* F at the Σ17 (530)[001] symmetrical tilt grain boundary in body-centred cubic Mo, substituting for Mo 0.6 Å from the boundary plane, one solute atom per 0.87 nm²: r²SCAN (remark: this method missed its lab check) E<sub>seg</sub> vs. substitutional solute in bulk Mo (E<sub>seg</sub> < 0: segregation favored) -2.35 eV
* bare (111) face of platinum, reaction BuPO3H2 → O2P(OH)Bu* + H* (by O-H scission; BuPO3H2 = butylphosphonic acid), 1.07 nm² cell, gas at 10 Pa: transition-state theory on rev-vdW-DF2//r2SCAN+rVV10 (remark: this method missed its lab check on sticking probabilities; assumes that the H is carried off; its electronic state is in doubt) log10(net TOF / s⁻¹) at 150 °C, without competing reactions 4.3, log10(net TOF / s⁻¹) at 250 °C, without competing reactions 4.1, log10(net TOF / s⁻¹) at 350 °C, without competing reactions 3.3, log10(net TOF / s⁻¹) at 450 °C, without competing reactions 2.6
* otherwise adsorbate-free β2(2×4) GaAs(001), reaction Ga(CH3)2* → GaCH3* + CH3(g) (desorption of a radical) at a surface As atom at the trench's edge, 2.55 nm² cell: r2SCAN+rVV10 (remark: not checked against measurements; includes a rearrangement of the surface) energy of desorption 2.95 eV
* amorphous InGaZnO_x (In/Ga/Zn molar ratio 2/1/2), In atom (bonded to 6 O; 3.86 Å from the defect) at an O vacancy holding one H (charge +1; as H on metal; the missing O was bonded to 3 In; nearest metals In at 2.1 Å, In at 2.1 Å, In at 2.6 Å, In at 3.3 Å and Zn at 3.5 Å): r²SCAN (remark: such values missed their lab check, which had only other elements; a learned potential made the glass) C_Q (e²qQ/h) of ¹¹⁵In -299 MHz, quadrupole asymmetry parameter η 0.70